Simulation summary

Q: What does PBE+D3(BJ) give for trigonal Nb₂SSe₇W₂ in P3m1?
A: The density of states within about 0.4 eV of the Fermi level is 0.386 states/eV per atom, the shear modulus (Hill average) is 33.09 GPa, the Young's modulus (Hill average) is 82.71 GPa, the elastic constant C11 is 173.4 GPa, the elastic constant C12 is 46.86 GPa and the elastic constant C13 is 10.79 GPa.

Task: estimate the DFT-PBEsol result for orthorhombic AlAsInP in Pmm2 (-1% uniaxial strain along [100]).
Answer: longest distance from As to its first shell of neighbours 2.596 Å and mean transverse strain 0.276 %